Simulation summary

Within r2SCAN meta-GGA, O on C's site in C (space group Fd-3m) (charge +2) is found to have an off-center displacement of O of 0.00 Å.